Compound & Symmetry & System & Theory & Result \\
\hline
MgHg2Be2Te5 & R3m & - & PET-OMAD-S (machine-learned potential) & lowest optical-branch frequency at the BZ center (negative for an imaginary mode) 10.31 1/cm \\
C$_{2}$H$_{4}$N$_{2}$S$_{2}$ & P2$_{1}$/c & - & r2SCAN+D3(BJ) & lowest optical-branch frequency at the BZ center (negative for an imaginary mode) 50.00 1/cm \\
C$_{4}$H$_{10}$N$_{2}$S$_{4}$ & P2$_{1}$/c & - & rVV10 & lowest optical-branch frequency at the BZ center (negative for an imaginary mode) 44.83 1/cm \\
Pb3SSeTe & Imm2 & - & PET-OMAD-S (machine-learned potential) & lowest optical-branch frequency at the BZ center (negative for an imaginary mode) -51.57 1/cm \\
FePt3Pd3 & Cm & - & EAM (force field) & lowest optical-branch frequency at the BZ center (negative for an imaginary mode) 71.62 1/cm \\
SrZn2Te3 & P-3m1 & - & PET-OMat-S (machine-learned potential) & lowest optical-branch frequency at the BZ center (negative for an imaginary mode) -80.99 1/cm \\
SnPSe2 & P21/m & - & SevenNet-l3i5 (machine-learned potential) & lowest optical-branch frequency at the BZ center (negative for an imaginary mode) -137.1 1/cm \\
ScInO$_{3}$ & R3m & - & SevenNet-l3i5+D3(BJ) (machine-learned potential) & lowest optical-branch frequency at the BZ center (negative for an imaginary mode) 106.7 1/cm \\
MgPbSSe & Cm & - & MACE-MPA-0 (machine-learned potential) & lowest optical-branch frequency at the BZ center (negative for an imaginary mode) -53.85 1/cm \\
NiCuAl4 & C2/m & - & MACE-MPA-0 (machine-learned potential) & lowest optical-branch frequency at the BZ center (negative for an imaginary mode) 80.19 1/cm \\
InSbS$_{4}$ & P$\bar{1}$ & - & SevenNet-l3i5 (machine-learned potential) & lowest optical-branch frequency at the BZ center (negative for an imaginary mode) 28.24 1/cm \\
AlPt$_{2}$Ti & P4/mmm & -1% biaxial strain in the (001) plane & rev-vdW-DF2 & lowest optical-branch frequency at the BZ center (negative for an imaginary mode) 77.09 1/cm \\
C12H4Br4O2 & P21/c & at 2 GPa & rVV10 & lowest optical-branch frequency at the BZ center (negative for an imaginary mode) 43.77 1/cm \\
In$_{8}$N$_{2}$AsP$_{3}$Sb$_{2}$ & C2 & - & SevenNet-0 (machine-learned potential) & lowest optical-branch frequency at the BZ center (negative for an imaginary mode) 37.06 1/cm \\
GdBi2O4Cl & P4/mmm & - & DFT (r2SCAN) & lowest optical-branch frequency at the BZ center (negative for an imaginary mode) 56.51 1/cm \\
AlIn$_{4}$AgSe$_{8}$ & P$\bar{4}$2m & - & MACE-MPA-0+D3(BJ) (machine-learned potential) & lowest optical-branch frequency at the BZ center (negative for an imaginary mode) 35.00 1/cm \\
GaYBr$_{6}$ & Fm$\bar{3}$m & - & DFT (PBEsol) & lowest optical-branch frequency at the BZ center (negative for an imaginary mode) -43.98 1/cm \\
AlGa$_{2}$AsN$_{2}$ & C222$_{1}$ & - & DFT (r2SCAN) & lowest optical-branch frequency at the BZ center (negative for an imaginary mode) 123.4 1/cm; one-third of the trace of the high-frequency dielectric tensor 7.726; static refractive index n(0) averaged over directions 2.780 \\
VYS$_{4}$ & I4$_{1}$/a & - & PET-OMAD-S (machine-learned potential) & lowest optical-branch frequency at the BZ center (negative for an imaginary mode) 60.62 1/cm \\
YIn$_{2}$ScN$_{4}$ & Pmm2 & - & DFT (PBEsol) & lowest optical-branch frequency at the BZ center (negative for an imaginary mode) 87.05 1/cm; one-third of the trace of the high-frequency dielectric tensor 7.073; static refractive index n(0) averaged over directions 2.660 \\
C$_{18}$H$_{10}$Te$_{4}$ & P$\bar{1}$ & at 4.5 GPa & rVV10 & lowest optical-branch frequency at the BZ center (negative for an imaginary mode) 45.80 1/cm \\
Mo$_{8}$Nb & I4/mmm & - & MACE-MPA-0 (machine-learned potential) & lowest optical-branch frequency at the BZ center (negative for an imaginary mode) 137.1 1/cm \\
Be$_{2}$SnCdTe$_{4}$ & C2 & - & DFT (PBEsol) & lowest optical-branch frequency at the BZ center (negative for an imaginary mode) 30.05 1/cm; photon energy at which the absorption coefficient reaches 10 μm⁻¹ 1.508 eV; reflectivity at 589 nm 38.89 %; refractive index at 589 nm 3.768; 589 nm extinction coefficient 1.389; refractive index at 193 nm 1.199 \\
ordered BaSrSi$_{0.5}$Ge$_{0.5}$ & P$\bar{4}$m2 & - & DFT (PBEsol) & lowest optical-branch frequency at the BZ center (negative for an imaginary mode) 31.91 1/cm \\